Calculated properties

Formula, Symmetry, Method, Highest spin moment in any atom-centred sphere [μB]
tetragonal ScVAu4, "P4/mmm, No. 123", DFT-r2SCAN, 2.25
cubic MgTaCo2, "Fm-3m, No. 225", DFT-r2SCAN, 1.30